Calculated properties

crystal & space group & method & remark & ΔE$_f$ [eV atom⁻¹] & experimental value \\
\hline
C3 Si2 Ti1 & No. 156 & MACE-MPA-0 (machine-learned potential) & - & -0.13 & - \\
Mg1 Si4 Sr1 & No. 191 & r2SCAN+SOC & - & -0.06 & - \\
Ag1 Rh1 Te2 & No. 166 & MACE-MPA-0 (machine-learned potential) & - & -0.24 & - \\
SnBi2Te4 & R-3m & r2SCAN+rVV10 & - & -0.27 & formation enthalpy = -170.5 kJ/mol (298 K, EMF) \\
Au1 Cu1 Ge1 S4 Zn1 & No. 82 & PBEsol & - & -0.37 & - \\
C2 Hf3 N2 Ti1 & No. 25 & PBEsol & - & -1.46 & - \\
B6 Ti2 V1 & No. 191 & optB88-vdW & doubtful: it includes the strain energy of another functional's geometry & -0.94 & - \\
C3 Mo1 Ta2 W1 & No. 160 & optB88-vdW & doubtful: it includes the strain energy of another functional's geometry & -0.26 & - \\
SnPb3Ge4 & P3m1 & BEEF-vdW & - & 0.23 & - \\
Be1 Hg1 S4 Zn2 & No. 160 & r2SCAN+rVV10 & - & -0.83 & - \\
Ba2AuSb & Fm-3m & r²SCAN & - & -1.12 & - \\
Be2 S3 Te2 Zn3 & No. 160 & SG4 & - & -0.53 & - \\